Simulation summary

According to ωB97M-V/C-PCM//B3LYP-D4, HF-induced cleavage of the Si-C bond of Si(OH)₃-CF₃ in water (cluster model of an as-deposited or plasma-treated low-k film) (extra explicit waters: 3, etchant: 1 M, mechanism: associative) (remark: this method missed its lab check) has a Gibbs free energy barrier at 25 °C (largest rise from the reactants or any preceding minimum) of 85.9 kJ/mol and a log10 of the per-bond transition state theory rate in s⁻¹ at 25 °C in 1 M etchant of -2.3.
At the DFT (r2SCAN) level, In in solid solution in hexagonal Hf [P6₃/mmc] (remark: this method missed its lab check on differences between solutes) shows an equilibrium Ea for diffusion via vacancies, from the ground-state site of 3.50 eV.
According to r2SCAN+rVV10//rev-vdW-DF2, MoO₂Cl₂(ads) → MoO₂Cl(ads) + Cl(ads) on Mo(110) at an O precoverage of 10.7 nm⁻² (slab area 1.12 × 10⁻¹⁴ cm² per cell) (remark: the same calculation in rev-vdW-DF2 missed its lab check on clean surfaces' barriers; the layer rearranges into a higher form than its reference, and a lower one may exist; an adsorbed state may be short-lived; it may split as it lands; the layer has a lower arrangement that the search missed; the saddle has no imaginary mode on a rigid slab; DFT didn't follow the whole path) has a reaction barrier measured from the adsorbed reactant of 0.24 eV.
According to DFT (r2SCAN), cubic TeZn [F4̄3m] (under uniaxial tension along [110], all other stress components relaxed) has a true stress at 30% elongation of 7.64 GPa and a true stress at 32.5% elongation of 7.53 GPa.
According to r2SCAN-D4/SMD//B3LYP-D4, the aqueous cleavage of the Si-C bond of SiF₃-C₆H₅ (a cluster model of a low-k film, as made or after a plasma) by OH⁻ (extra explicit waters: 3, etchant: 1 M, mechanism: associative) (remark: this method missed its lab check; the change with temperature is unreliable) has a log10 of the per-bond transition state theory rate in s⁻¹ at 80 °C in 1 M etchant of -4.1.
According to r2SCAN on r2SCAN+rVV10 geometries, a Cl atom (in Cl3Zr; bonded to Zr; one of 3 alike) of reacted ZrCl4 (split into Cl3FZr (with F from the slab, on F) and Cl (on Si)) on Si(111), with one F on each top Si atom (coverage 0.87 per nm²) (remark: an idealized termination; other products may be lower) has a ground-state partial charge on Cl from Bader analysis of -0.57 e, a net Bader charge of the core-ionized chlorine atom, core-hole charge included of 0.12 e and a Bader electron gain ΔN of the adsorbate in response to core ionization (overestimates the transferred charge) of 0.14.
At the B2GP-PLYP-D3(BJ)//ωB97X-D3(BJ) level, the gas-phase ion-pair formation e⁻ + Mn(SiH3)(CO)5 → Mn(SiH3)(CO)4⁻ + CO⁺ + e⁻ (remark: not checked against measurements) shows a minimum energy thermochemically required for the reaction at 0 K of 13.03 eV.
At the DFT (r2SCAN) level, a free-standing 1.06 nm thick (100) film of TiN [Fm-3m] (5 atomic layers, with 5.6 Cl atoms/nm² adsorbed in an ordered layer on the top face, 300 K, current along [011]) (remark: not checked against measurements) shows a ballistic conductance per unit width G/W of 15.5 G₀/nm, an area-normalized ballistic conductance of 1.13 ×10¹⁵ S/m², a ballistic conductance per unit area normalised by its bulk value of 0.901, a conductivity relative to bulk at the same constant relaxation time of 0.788 and a ballistic conductance relative to the clean film along the same crystal direction of 0.885.
According to DD-PBE0 on HSE06 geometries, the Ga-vacancy pair (Ga_Sn–V_O) in tetragonal rutile O₂Sn (charge +2, spin 1/2, about Cs symmetry, nucleus: Ga with 5 O at 1.84 to 2.19 Å, part of the defect, 2.19 Å from the atom with the most spin) (remark: the isotropic part lacks core polarization) has a ⁶⁹Ga isotropic hyperfine coupling of -28.8 MHz and a ⁶⁹Ga anisotropic hyperfine parameter b (A∥ = a + 2b) of -1.07 MHz.
According to optB88-vdW on rev-vdW-DF2 geometries, an ordered monolayer of the phosphonic acid C6H7O3P (R-PO(OH)2 → RPO3H* + ½ H2, R = phenyl) on unmodified copper (110) (remark: this kind of calculation missed its lab check; at one density or more, a proton has passed between the heads, so the equation gives their average form) has an optimal packing density among 3.19, 3.72 and 4.46 (lowest energy per molecule) of 3.72 molecules/nm².
At the hybrid DFT (HSE06) level, the Ga-Li pair (Ga_Mg–Li_Mg) in MgO (charge -1, spin 1/2, about C2v symmetry, nucleus: O with 5 Mg at 2.02 to 2.10 Å, 2.34 Å from the atom with the most spin, mean of 2 alike) (remark: this charge is never the stable one) shows a local p-channel spin population (PAW-sphere projection) of 0.053 electrons.
At the DFT (r2SCAN) level, a Zn atom (bonded to 3 O; to 4 O without the defect; 3.03 Å from the defect) at an O vacancy holding one H (charge -1; as H on metal; the missing O was bonded to 2 Ga and 1 Zn; nearest metals Zn at 1.7 Å, Ga at 1.9 Å, Zn at 2.5 Å, Zn at 3.0 Å and Ga at 3.1 Å) in amorphous Ga-Zn oxide (Ga:Zn = 1:1) (remark: such values missed their lab check; a learned potential made the glass; metals trap two of the electrons; includes a lasting rearrangement of the glass) shows a ⁶⁷Zn C_Q of 47.4 MHz and an EFG tensor asymmetry of 0.63.
According to rev-vdW-DF2, RhCl(CO)2 adsorbed on Al/Rh-terminated RhAl(110) precovered with 4.0 C2H5 per nm² (1.01 nm² cell) has a net charge of the adsorbed species by Bader analysis of -1.12 e, a change in surface work function after adsorption of 0.33 eV and a highest harmonic vibrational frequency of the adsorbate of 2008 1/cm.
At the hybrid DFT (HSE06) level, the W-Y pair (W_Hf–Y_Hf) in m-HfO₂ (charge -1, spin 1, about C1 symmetry, nucleus: Hf with 7 O at 2.04 to 2.24 Å, 3.4 Å from the atom with the most spin) (remark: hardly checked against measurements for such a metal; the isotropic part lacks core polarization) shows an isotropic hyperfine coupling constant of ¹⁷⁷Hf of 8.43 MHz and a ¹⁷⁷Hf dipolar HFC A_dip (A∥ = A_iso + 2A_dip) of 0.27 MHz.
At the DFT (PBEsol) level, wurtzite-structure GaN containing 8.33 at.% strontium and 8.33 at.% hafnium relative to total cations (cell and ions relaxed to zero stress, single Ga₄₀Sr₄Hf₄N₄₈ SQS cell) (remark: not checked against measurements) shows an a lattice parameter of 3.280 Å and a c-axis lattice constant of 5.262 Å.
At the r2SCAN+rVV10//rev-vdW-DF2 level, the reaction Al(dmap)Cl* → Al(dmap)* + Cl* on Al-terminated NiAl(100) (dmap: 1-dimethylamino-2-propoxide) (remark: this method puts whole depositions too far uphill) shows a ΔE of reaction with adsorbates at infinite separation of -0.20 eV.
At the hybrid DFT (HSE06) level, C on Al's site next to a vacancy of Al in alpha-Al2O3 [R-3c] (charge +1, spin 3/2, about C1 symmetry, nucleus: O with 3 Al at 1.87 to 1.94 Å, 9.38 Å from the atom with the most spin, mean of 2 alike) (remark: a state with opposed spins is lower; the ground state is unsure) shows an a_iso(¹⁷O) of -16.3 MHz, an axial component of the ¹⁷O hyperfine tensor, (A∥ − A_iso)/2 of -40.3 MHz, a nuclear quadrupole coupling constant of ¹⁷O of -13.1 MHz, an asymmetry parameter of the electric-field-gradient (EFG) tensor of 0.20, a net unpaired spin inside the atomic Voronoi polyhedron of 0.779 electrons and a s-orbital spin population in the atom's PAW sphere of 0.012 electrons.
At the harmonic transition-state theory on optB88-vdW//rev-vdW-DF2 level, the Rh(acac)3* → Rh(CH₃C(O)CHC(CH₂)O)(acac)2* + H* step on rhodium (211) bearing 11.2 adsorbed B atoms per nm² (1.78 nm² cell, acac: acetylacetonate) (remark: the same calculation in rev-vdW-DF2 missed its lab check on clean surfaces' barriers; the surface itself rearranges; may be too fast, as any rise to the separated fragments isn't counted) shows a log10(kf/s⁻¹) at 200 °C of 5.1, a log10(kf/s⁻¹) at 300 °C of 6.4 and a log10(kf/s⁻¹) at 400 °C of 7.3.
According to r2SCAN ΔSCF on r2SCAN+rVV10 geometries, a surface O atom (bonded to 2 La, and to Hf of the adsorbate; accepting an H bond from O; 0.1 Å above the adsorbate-free surface's top heavy atom) beside the adsorbed product of the step O-H* + O-Hf(C5H5)(NMe2)2* → (O)2Hf(C5H5)(NMe2)* + HNMe2 (earlier: HfCp(NMe2)3 binds at O-H and loses NMe2 as HNMe2) on hydroxylated hexagonal La2O3(0001), with 10.0 OH per nm² (coverage 0.83 per nm²) (remark: its lab check passed, but had no case like this; one of several forms of this termination; the surface is metastable, as it has a lower form; the substrate's O line converged slowly; the product may have lower forms) has an initial-state part of BE(O 1s) − BE(substrate O 1s) of 0.71 eV.
According to r2SCAN-D4/SMD//B3LYP-D4, the oxidative attack of H₂O₂ on the Si–Si bond of Si(SiH₃)(OH)₂–SiH₃ (a cluster representing silicon) in water (4 extra explicit H2O, [etchant] = 1 M, multistep oxidation pathway) (remark: this method missed its lab check) has a Gibbs free energy barrier at 25 °C (largest rise from the reactants or any preceding minimum) of 58.9 kJ/mol and a log10 of the per-bond transition state theory rate in s⁻¹ at 25 °C in 1 M etchant of 2.5.
According to r2SCAN on HSE06 geometries, Pt on Hf's site in HfZrO4 [Pc] (polar orthorhombic phase, Hf and Zr in alternate (001) planes, charge +1, spin 1/2, about C1 symmetry, nucleus: Pt with 6 O at 1.92 to 2.06 Å, part of the defect, 1.92 Å from the atom with the most spin) (remark: transition-metal guests' couplings missed their lab check; much of the isotropic part may be the PAW potential's error; the orbital term is left out, and may be large; in a test radical the isotropic part was over 25% off the all-electron value) has an A_iso(¹⁹⁵Pt) of -408 MHz.
At the r2SCAN+rVV10//rev-vdW-DF2 level, the surface reaction SiH₃N(CH₃)₂(a) → N(CH₃)₂(a) + SiH₃(a) on Si-terminated CoSi₂(111) with Co preadsorbed at 5.4 atoms nm⁻² (slab area 1.12 × 10⁻¹⁴ cm² per cell) (remark: the same calculation in rev-vdW-DF2 missed its lab check on clean surfaces' barriers; may include the slab's own magnetism; an adsorbed state may be short-lived; it may split as it lands) shows a reaction barrier measured from the adsorbed reactant of 1.51 eV.
At the transition-state theory on r2SCAN+rVV10 level, the reaction Ge-Se + H2 → Ge-H + H-Se of one molecule with one Ge-Se bond in vitreous GeSe (one reaction site chosen for its low-lying saddle point, scissile bond 2.53 Å, target Ge with a first shell of 2 Se and 1 Ge, leaving Se shared by 2 Ge at an angle of 99°) (remark: not checked against measurements; a learned potential made the glass; the highest of 2 saddles; a higher saddle may lie on the way; no tunnelling or back reaction) shows a log10 of the attempt frequency in s⁻¹ at 25 °C, including the zero-point energy factor of 12.5, a decadic logarithm of the rate coefficient in s⁻¹ for a molecule in the site neighbouring the bond at 400 °C of 5.6, a decadic logarithm of the rate in s⁻¹, normalised per bond, with the dissolved molecules in equilibrium with 1 bar of gas at 400 °C of -0.2, a log10 of the attempt frequency in s⁻¹ at 400 °C, including the zero-point energy factor of 11.8, a decadic logarithm of the rate coefficient in s⁻¹ for a molecule in the site neighbouring the bond at 900 °C of 7.9 and a decadic logarithm of the rate in s⁻¹, normalised per bond, with the dissolved molecules in equilibrium with 1 bar of gas at 900 °C of 2.6.
According to r2SCAN on HSE06 geometries, the Li-N pair (Li_Ga–N_O) in beta-Ga₂O₃ [C2/m] (charge +2, spin 1/2, on the Ga site with 4 O at a mean 1.84 Å and the O site with 3 Ga at a mean 1.87 Å, about C1 symmetry, nucleus: Ga with 4 O at 1.83 to 1.88 Å, 5.49 Å from the atom with the most spin) (remark: the isotropic part lacks core polarization; in a test radical the isotropic part was over 25% off the all-electron value) has a ⁶⁹Ga isotropic hyperfine coupling of 8.51 MHz and a ⁶⁹Ga anisotropic hyperfine parameter b (A∥ = a + 2b) of 0.58 MHz.